DFT results

Pd3Ge4 (C2/m); MACE-MPA-0 (machine-learned potential) (remark: without LO-TO splitting); maximum zone-center phonon frequency (no LO-TO splitting): 203 1/cm
La2FeScSe6 (Fm-3m), at 2 GPa; r²SCAN; magnetic moment: 0.10 μ_B/atom
MoSe2 (P-6m2), at 4 GPa; HSE06+D3; ΔV/V0: -7.552 %
FeHf2Ga2 (P4/mbm); MS-PBEl; atomic volume: 16.8 A^3/atom
Ni2Cu4Al9 (P-3m1), at 5 GPa; r²SCAN; ΔV/V0: -3.576 %
La2SiO5 (C2/c), biaxially strained by +3% in the (001) plane, cell otherwise fixed; r²SCAN; calculated bandgap energy: 4.41 eV [lab value: La2SiO5 (P21/c): optical gap 4.94 eV (undoped, indirect-allowed Tauc plot, diffuse reflectance)]
Cu2BiScSe4 (Fmm2); HSE; unit-cell parameter a: 8.524 Å; b: 8.518 Å; unit-cell edge length c: 11.61 Å; density: 5.491 g/cm³; average distance from each atom to its closest neighbor: 2.532 Å
Ti3VO8 (Immm); GGA-PBEsol; magnetic moment: 0.08 μ_B/atom